Computed values

A Zr atom (in C8H26N4Zr; bonded to 4 N, and to 2 O of the surface) of reacted Zr(NMe2)4 (turned into C8H26N4Zr (with H2 from the slab, on O)) on amorphous SiO2 with 4.1 OH per nm² (coverage 0.69 per nm²) was studied in r2SCAN ΔSCF on r2SCAN+rVV10 geometries (remark: not checked against measurements; one small patch, and a learned potential made the glass; the surface is metastable, as it has a lower form; other products may be lower; less sure for a transition metal in a compound), where its core-level Zr 3d5/2 binding-energy shift (relative to Zr bonded to 4 N in gaseous Zr(NMe2)4) equals 1.34 eV, its initial-state part of the Zr 3d5/2 shift (relative to Zr bonded to 4 N in gaseous Zr(NMe2)4) equals 1.86 eV and its final-state (screening) part of the Zr 3d5/2 shift (relative to Zr bonded to 4 N in gaseous Zr(NMe2)4) equals -0.52 eV.

A Zr atom (bonded to 4 Cl, and to 3 O of the surface) of intact adsorbed ZrCl4 on Al2O3(0001) (α phase, clean surface) (surface coverage 0.73 nm⁻²) was studied in PBEsol ΔSCF on r2SCAN+rVV10 geometries (remark: not checked against measurements; less sure, as electrons probably drifted into a level that the hole pulls down; less sure for a transition metal in a compound), where its Zr 3d5/2 BE shift from Zr with 4 bonded Cl neighbors in ZrCl4 vapor equals -1.42 eV.

Within r2SCAN ΔSCF on r2SCAN+rVV10 geometries, a surface Zr atom (bonded to 6 O, and to O of the adsorbate; 1.7 Å below the adsorbate-free surface's top heavy atom) beside reacted acetic acid (split into C2H3O2 (on Zr) and H (on O)) on hydroxylated (-111) surface of monoclinic ZrO2 with 4.5 bridging OH groups per nm² (surface coverage 0.75 nm⁻²) (remark: its lab check passed, but had no case like this; other products may be lower; less sure for a transition metal in a compound) is found to have a Zr 3d5/2 binding energy shift relative to the substrate peak of 0.14 eV, an initial-state contribution to the substrate-referenced zirconium 3d5/2 binding-energy shift of 0.07 eV and a Zr 3d5/2 core-level shift from the substrate line (final-state part only) of 0.07 eV.

Within RPBE ΔSCF on r2SCAN+rVV10 geometries, a Zr atom (bonded to 4 N, and to O and Ir of the surface) of intact adsorbed Zr(NMe2)4 on 0.25 ML O(fcc)/Ir(111)-(2×2) (surface coverage 0.98 nm⁻²) (remark: not checked against measurements; less sure for a transition metal in a compound) is found to have a core-level Zr 3d5/2 binding-energy shift (relative to Zr bonded to 4 N in gaseous Zr(NMe2)4, after adding the adsorbate-free surface's work function) of 0.48 eV.